At the RPBE//rev-vdW-DF2 level, the reaction W(CH3)6* → W(CH3)5* + CH3* on Si-terminated tetragonal WSi2(112) precovered with 4.8 CH3 per nm² (1.24 nm² cell) (remark: the layer rearranges into a higher form than its reference, and a lower one may exist) shows a TS energy vs. gas-phase reactant of 2.15 eV and a TS energy shift, covered minus clean surface, gas-referenced of 1.73 eV.